Simulation summary

the Ta-Co-Ni compound TaCoNi (space group Imma) was studied in mBEEF, where its heat of formation equals -0.19 eV per atom.

Within DFT-PBEsol, the V-Ru-Fe compound VRuFe4 (space group F-43m) (remark: doubtful) is found to have a heat of formation of -0.03 eV per atom.

CuAuIn2Te4 (copper gold indium telluride) (space group I-4) was studied in DFT-PBEsol, where its heat of formation equals -0.19 eV per atom.

Mg3Ir2RhAl3 (space group P-62m) was studied in DFT-r2SCAN, where its heat of formation equals -0.60 eV per atom.

Al6P3AsSb2 (space group P3m1) was studied in PET-MAD-S 1.6 (machine-learned potential), where its heat of formation equals -0.49 eV per atom.

In3Ga3PAs5 (space group Pmm2) was studied in DFT (LDA) (remark: doubtful: it includes the strain energy of another functional's geometry), where its heat of formation equals -0.24 eV per atom.

Within MACE-MPA-0 (machine-learned potential), Sn5PbSi4Ge2 (space group P1) is found to have a heat of formation of 0.15 eV per atom.

Within DFT-r2SCAN, Na3PSe4 (space group Pmn21) is found to have a heat of formation of -0.84 eV per atom.

InCdBiBr5Cl (space group P1) was studied in PET-OMAD-S (machine-learned potential), where its heat of formation equals -0.89 eV per atom.

Hg4ZnSe2Te3 (space group R3m) was studied in DFT-r2SCAN, where its heat of formation equals -0.27 eV per atom.

Cu3Al (space group I4/mmm) was studied in DFT-HSE06, where its heat of formation equals -0.19 eV per atom. Experiment gives Cu3Al (phase not stated) a formation enthalpy of -16.8 kcal/mol (298 K).

ScNiSn (space group P63mc) was studied in DFT-r2SCAN, where its heat of formation equals -0.65 eV per atom.

Within r2SCAN+rVV10, ordered Cd0.25Mg0.75S0.75Se0.25 (space group R3m) is found to have a heat of formation of -1.41 eV per atom.

Within r2SCAN+SOC, MoNb5N6 (space group P-6m2) is found to have a heat of formation of -1.12 eV per atom.

Within DFT-PBEsol, half-Heusler YPdSb (space group F-43m) is found to have a heat of formation of -1.16 eV per atom.

ordered Sn0.25Ge0.5Si0.25O2 (space group Immm) was studied in TPSS (remark: doubtful: it includes the strain energy of another functional's geometry), where its heat of formation equals -1.91 eV per atom.

Within DFT-r2SCAN, NiZnTe (nickel zinc telluride) (space group P4/nmm) is found to have a heat of formation of -0.11 eV per atom.

Within DFT-HSE06, Ti2TaCN2 (space group Imm2) is found to have a heat of formation of -1.42 eV per atom.

Co2Al2Si (cobalt aluminum silicide) (space group P-3m1) was studied in DFT-HSE06, where its heat of formation equals -0.33 eV per atom.

Within RPA@r2SCAN, the V-Cr compound VCr7 (space group I4/mmm) is found to have a heat of formation of -0.03 eV per atom.

TaSn3S5Se3 (space group Pm) was studied in BEEF-vdW (remark: doubtful: it relaxed to a cell whose proportions differ from the given one's by over 8%), where its heat of formation equals -0.52 eV per atom.

Within LAK, CsHgBrICl (space group P21/m) (remark: doubtful: it includes the strain energy of another functional's geometry) is found to have a heat of formation of -1.23 eV per atom.

TiSi2C3 (space group P63mc) was studied in SOGGA11, where its heat of formation equals -0.26 eV per atom.

Within SevenNet-l3i5+D3(BJ) (machine-learned potential), AlSeI (space group C2/m) is found to have a heat of formation of -0.88 eV per atom.